SnSiO4 (C2, No. 5) by PBEsol+D3(BJ) (remark: doubtful) -> mh* (harmonic average over directions) 5.267 m0